Simulation summary

Cu2SbTe in No. 187 was studied in r²SCAN, where its DOS at the Fermi level equals 0.43 per eV per atom. Within r²SCAN, Hf3Pd12Bi in No. 123 is found to have a DOS at the Fermi level of 0.37 per eV per atom.